Calculated properties

According to r2SCAN+SOC, Y8C3N in R-3m, No. 166 has a density of states N(E) averaged over approximately EF ± 0.4 eV of 0.686 states/eV per atom.

According to PET-OMat-S (machine-learned potential), the point defect Ge_As in Zn2Si2P3As in C2, No. 5 (1 in 4) has a substitution energy E_sub of 1.1 eV.

According to HSE06 hybrid DFT, Hg substituting for Zn in MgCd2Zn2O5 in I-4m2 (1 in 10) (remark: doubtful: it includes the strain energy of another functional's geometry) has a substitution energy E_sub of 2.9 eV.

At the HSE06 hybrid DFT level, the (001) surface plane of Ta2WC3 in I4/mmm, No. 139 (19.8 Å film) shows a density of states N(E) averaged over approximately EF ± 0.2 eV of 0.298 states/eV per atom.

According to r2SCAN meta-GGA, the point defect Si_P in a sheet of YPSe4 (1 in 6) has a unit-cell parameter a of 6.692 Å, a unit-cell parameter b of 6.875 Å, a height difference Δz between the highest and lowest atoms of 5.544 Å, an average distance from the dopant site to its 4 nearest neighbors of 2.271 Å and an areal strain based on area per atom of -0.399 %.

According to r2SCAN meta-GGA, the point defect Ni_Co in Ti3CoZn2 in P4/mmm, No. 123 (1 in 4) (remark: doubtful: the cells may be in different spin or electronic states, so their differences needn't come from the stated change) has a density of states N(E) averaged over approximately EF ± 0.4 eV of 0.574 states/eV per atom and a total spin magnetic moment of the cell of 6.675 μ_B.

At the r2SCAN meta-GGA level, TiV7O16 in P1, No. 1 shows an E_f of -2.7 eV atom⁻¹.

According to MGGAC, Pd5AuIn2 in I4/mmm, No. 139 (remark: doubtful) has a density of states N(E) averaged over approximately EF ± 0.4 eV of 0.415 states/eV per atom.

According to DFT (PBEsol), the (100) surface plane of RaBe2P2 in I4/mmm, No. 139 (11.3 Å film) has a valence band maximum below the vacuum level of 3.9 eV.

At the vdW-DF-cx level, the (001) surface plane of SrPdIn in Pnma, No. 62 (16.9 Å film) (remark: doubtful: it includes the strain energy of another functional's geometry) shows a specific surface energy of 1.1 J/m².

At the r2SCAN meta-GGA level, Ba2OHI in C2/m, No. 12 shows an electron effective mass m* of 1.21 m0.

According to r2SCAN meta-GGA, a (11-20) film of BaAuGe (about 9 Å thick (on the ordered crystal's own axes), with Ca for the outermost Ba) has a work function φ of 3.9 eV.

At the DFT-LDA level, the point defect Cd_Tl in Li2TlI3 in P-4m2, No. 115 (1 in 4) (remark: doubtful: it includes the strain energy of another functional's geometry) shows a substitution energy E_sub of 1.7 eV.

According to r2SCAN+rVV10, laitakarite (Bi4Se3) in R-3m, No. 166 has a unit-cell parameter a of 4.276 Å and a unit cell dimension c of 40.57 Å. In experiments on it, a = 4.27, c = 39.97 Å (laitakarite type).

According to DFT (PBEsol), a neutral H interstitial in Cs2CuMnCl6 in I4/mmm (30-atom cell) has a calculated maximum gap around the Fermi energy of 0.569 eV and a calculated HOMO-LUMO energy gap ΔEHL of 0.000 eV.

At the r2SCAN meta-GGA level, the (11-20) surface of WSiC2 in R3m (7.7 Å film) shows a nearest-neighbor distance averaged over all atoms of 1.888 Å, a separation of the film's two opposite outermost atomic planes of 6.514 Å and a separation of the closest pair of atoms of 1.796 Å.

At the TM level, the (111) surface plane of Fe3Sn in Pm-3m, No. 221 (6.5 Å film) shows a magnetization M of 1.7 μB/atom.

According to r2SCAN meta-GGA, As substituting for S in AuCu2GaS4 in I-42m (1 in 16) has a density of states N(E) averaged over approximately EF ± 0.4 eV of 0.544 states/eV per atom.

At the MACE-MPA-0 (machine-learned potential) level, the neutral point defect V_Pb (site 3 of 4) in Pb2SnS2Se in Pm, No. 6 (24-atom cell, from the pure elements) shows a formation energy of 1.2 eV.

According to DFT (PBEsol), the (010) surface of In4GaP4As in Imm2 (4.1 Å film) has a nearest-neighbor distance averaged over all atoms of 2.445 Å, a separation of the film's two opposite outermost atomic planes of 3.430 Å and a separation of the closest pair of atoms of 2.287 Å.

According to DFT (PBEsol), Sr2AgB2S6 in C2/m, No. 12 has an average volume per atom of 21 Å^3/atom.

According to DFT (PBEsol), the (10-10) surface of Mg6ZnIn2 in P-62m (14.0 Å film) has a work function φ of 3.9 eV.

According to HSE06 hybrid DFT, the (101) surface of Zr4Mn in I4/m (8.9 Å film) has a density of states N(E) averaged over approximately EF ± 0.2 eV of 0.715 states/eV per atom.

According to r2SCAN+rVV10+SOC, the (11-20) surface plane of BaCaS2 in P6_3/mmc, No. 194 (10.4 Å film) has a specific surface energy of 0.9 J/m².

According to SCAN+rVV10, the point defect Bi_Sn (site 2 of 3) in Sn5Te7 in P-3m1, No. 164 (1 in 15) (remark: doubtful: it includes the strain energy of another functional's geometry) has a substitution energy E_sub of 0.1 eV.

At the SCAN+rVV10 level, the (100) surface plane of PdSeI2 in P-1, No. 2 (12.3 Å film) shows a calculated direct band gap of 0.328 eV.

At the r2SCAN meta-GGA level, the (110) surface plane of AuAgCuIn3 in C2/m, No. 12 (4.7 Å film) (remark: doubtful) shows a density of states N(E) averaged over approximately EF ± 0.2 eV of 0.395 states/eV per atom.

According to r2SCAN meta-GGA, Ga substituting for Ag in φ-AgIn2 in I4/mcm (1 in 8) has a substitution energy E_sub of 0.2 eV.

According to optB88-vdW, a (10-10) film of AlSiO3 (about 8 Å thick (on the ordered crystal's own axes)) has a calculated direct band gap of 3.748 eV.

According to HSE06 hybrid DFT, the (100) surface plane of Zr4PtGa in I422, No. 97 (13.3 Å film) has a calculated band gap of 0.0 eV.

At the MS-B86bl level, CaLa2Ag6 in P6/mmm shows a density of states N(E) averaged over approximately EF ± 0.4 eV of 0.645 states/eV per atom.

According to PBEsol+DMFT, the (101) surface plane of LaRhAsF in P4/nmm, No. 129 (7.3 Å film) has a largest lasting magnetic moment of any d shell in the paramagnetic regime of 0.056 μ_B and a max. d-shell μ_inst of 1.205 μ_B.